According to ωB97X-D3(BJ), the gas-phase protolysis Pt(MeCp)(CH3)3 + HCl → Pt(CH3)3Cl + MeCpH (MeCpH: 1-methylcyclopentadiene) has a reaction entropy ΔS_r (298 K, 1 bar) of 47.0 J/(mol K) and a ZPE correction to ΔH_rxn of 7.8 kJ mol⁻¹.
At the ωB97X-D3(BJ) level, the bimolecular gas-phase insertion step SiH2 + TaI5 → Ta(SiH2I)I4 (remark: the bond is only partly broken in the product) shows a reaction entropy ΔS_r (298 K, 1 bar) of -161.2 J/(mol K) and a ZPE correction to ΔH_rxn of 17.0 kJ mol⁻¹.
At the ωB97X-D3(BJ) level, the gas-phase protolysis Ir(acac)3 + HCl → Ir(acac)2Cl + Hacac (Hacac: acetylacetone (enol), acac: acetylacetonate) shows a reaction entropy ΔS_r (298 K, 1 bar) of 62.1 J/(mol K) and a ZPE correction to ΔH_rxn of 8.8 kJ mol⁻¹.
At the ωB97X-D3(BJ) level, the gas-phase reaction HfCpCl3 + Si(OOH)(OSiH3)3 → Hf(OOSi(OSiH3)3)Cl3 + CpH (second reactant: a molecular model of a hydroperoxide; surface modeled: silica) (remark: the new group bends back onto the metal, which a surface may not allow) shows a reaction entropy ΔS_r (298 K, 1 bar) of -52.0 J/(mol K) and a ZPE correction to ΔH_rxn of -3.1 kJ mol⁻¹.
According to ωB97X-D3(BJ), the gas-phase ligand exchange RhCl(PF3)2 + SiH2Cl2 → RhH(PF3)2 + SiHCl3 has a reaction entropy ΔS_r (298 K, 1 bar) of 0.3 J/(mol K) and a ZPE correction to ΔH_rxn of -3.0 kJ mol⁻¹.
At the ωB97X-D3(BJ) level, the gas-phase reaction Si(CH3)3(N(CH3)2) + Si(NH2)(OSiH3)3 → Si(CH3)3(NHSi(OSiH3)3) + HN(CH3)2 (second reactant: a molecular model of an amino group on oxide; surface modeled: silicon oxynitride) shows a reaction entropy ΔS_r (298 K, 1 bar) of -27.2 J/(mol K) and a ZPE correction to ΔH_rxn of 3.3 kJ mol⁻¹.
At the ωB97X-D3(BJ) level, the silyl-transfer reaction Co(CH2CHCH2)(CO)3 + SiH2Cl2 → Co(SiHCl2)(CO)3 + CH3CHCH2 in the gas phase shows a reaction entropy ΔS_r (298 K, 1 bar) of 22.9 J/(mol K) and a ZPE correction to ΔH_rxn of 1.8 kJ mol⁻¹.
According to ωB97X-D3(BJ), the gas-phase insertion RhCl(PF3)2 + SiH2 → Rh(SiH2Cl)(PF3)2 has a reaction entropy ΔS_r (298 K, 1 bar) of -157.7 J/(mol K) and a ZPE correction to ΔH_rxn of 15.8 kJ mol⁻¹.